Relaxed structures from a DFT study of Zn substituting for Cu at the (211) twin boundary in θ-CuAl2

They can include metastable forms and reference structures, such as a clean host or a free molecule. Learned potentials proposed many of the starting structures, and made any amorphous part.

A bicrystal and its third vector (Al96Cu47Zn), relaxed in r2SCAN:
144
Lattice="6.8402 -4.8015 0.0006 1.689 9.603 -0.0078 -0.0121 -0.0206 28.1604" pbc="T T T"
Cu 1.472 2.073 0.715
Cu 2.317 6.875 0.715
Al 4.467 -0.748 1.028
Al 5.312 4.053 1.02
Al 5.983 -3.619 1.325
Al 6.828 1.183 1.318
Al 1.546 -0.372 1.5
Al 2.39 4.43 1.493
Al 3.81 1.88 1.705
Al 4.654 6.682 1.705
Cu 6.796 -1.254 1.83
Cu 7.641 3.548 1.823
Cu 5.33 0.292 3.062
Cu 6.175 5.094 3.062
Al 1.464 2.049 3.265
Al 2.308 6.851 3.265
Al 5.316 -2.189 3.72
Al 3.005 -0.576 3.692
Al 6.16 2.612 3.711
Al 3.85 4.225 3.684
Al 7.637 -0.095 4.024
Al 8.481 4.706 4.017
Cu 3.808 1.754 4.245
Cu 4.652 6.556 4.246
Cu 2.288 3.205 5.412
Cu 3.133 8.007 5.413
Al 5.297 0.215 5.617
Al 6.142 5.019 5.617
Al 7.636 2.36 5.945
Al 6.792 -2.442 5.955
Al 2.304 0.741 6.06
Al 3.149 5.542 6.06
Al 3.795 -1.899 6.373
Al 4.64 2.903 6.362
Cu 7.637 -0.115 6.582
Cu 8.48 4.686 6.575
Cu 6.13 1.355 7.74
Cu 5.284 -3.447 7.753
Al 2.28 3.135 7.969
Al 3.124 7.936 7.97
Al 3.779 0.492 8.304
Al 4.622 5.294 8.304
Al 6.117 -1.12 8.366
Al 6.961 3.681 8.359
Al 0.789 1.005 8.713
Al 1.634 5.803 8.715
Cu 3.774 -1.974 8.925
Cu 4.62 2.829 8.911
Cu 2.28 -0.535 10.133
Cu 3.129 4.267 10.125
Al 5.269 -3.497 10.289
Al 6.117 1.304 10.275
Al 0.781 3.401 10.568
Al 1.633 8.198 10.563
Al 3.15 1.794 10.75
Al 4.007 6.591 10.766
Al 4.611 -0.795 11.056
Al 5.454 3.995 11.054
Cu 0.776 0.922 11.263
Cu 1.619 5.706 11.272
Cu 6.087 -2.329 12.334
Cu 6.951 2.464 12.323
Al 2.261 -0.639 12.717
Al 3.092 4.114 12.716
Al 6.978 -0.084 13.027
Al 4.684 1.698 13.011
Al 7.795 4.758 12.968
Al 5.536 6.515 13.06
Al 2.425 6.778 13.305
Al 1.494 1.974 13.355
Cu 4.599 -0.717 13.631
Cu 5.436 4.073 13.634
Zn 7.019 2.615 14.747
Cu 6.21 -2.127 14.788
Al 3.219 0.732 15.093
Al 4.06 5.532 15.108
Al 1.694 3.59 15.413
Al 2.592 8.394 15.374
Al 6.107 0.249 15.628
Al 6.995 5.172 15.576
Al 3.877 -1.897 15.793
Al 4.66 2.898 15.81
Cu 0.889 1.22 15.906
Cu 1.716 6.039 15.916
Cu 2.355 -0.318 17.155
Cu 3.185 4.497 17.156
Al 6.219 -2.095 17.361
Al 7.055 2.727 17.402
Al 4.66 0.553 17.795
Al 2.355 2.165 17.803
Al 5.519 5.346 17.763
Al 3.198 6.972 17.802
Al 0.047 0.063 18.103
Al 0.876 4.865 18.112
Cu 3.869 -1.788 18.339
Cu 4.709 3.023 18.337
Cu 5.387 -3.239 19.506
Cu 6.222 1.561 19.518
Al 2.379 -0.248 19.715
Al 3.219 4.56 19.711
Al 0.885 2.41 20.039
Al 1.726 7.212 20.042
Al 5.369 -0.778 20.162
Al 6.215 4.032 20.15
Al 3.875 1.87 20.46
Al 4.725 6.671 20.454
Cu 0.04 0.086 20.666
Cu 0.881 4.885 20.67
Cu 2.389 3.417 21.838
Cu 3.234 8.218 21.834
Al 5.394 -3.167 22.068
Al 6.239 1.636 22.068
Al 3.896 -0.526 22.406
Al 4.741 4.276 22.396
Al 1.558 1.09 22.453
Al 2.402 5.891 22.452
Al 6.885 -1.036 22.818
Al 7.731 3.768 22.807
Cu 3.899 1.941 23.008
Cu 4.744 6.742 23.004
Cu 5.391 0.501 24.217
Cu 6.237 5.303 24.215
Al 2.402 3.464 24.374
Al 3.247 8.266 24.372
Al 6.889 -3.426 24.667
Al 7.733 1.375 24.659
Al 4.517 -1.826 24.865
Al 5.362 2.977 24.858
Al 3.063 0.774 25.142
Al 3.909 5.576 25.14
Cu 6.897 -0.945 25.372
Cu 7.742 3.857 25.363
Cu 1.58 2.308 26.427
Cu 2.426 7.11 26.426
Al 5.422 0.637 26.804
Al 6.266 5.437 26.804
Al 2.975 -1.755 27.14
Al 0.703 0.051 27.081
Al 3.819 3.046 27.133
Al 1.546 4.853 27.083
Al 6.169 -2.013 27.449
Al 7.015 2.789 27.441
Cu 3.079 0.672 27.705
Cu 3.923 5.474 27.705
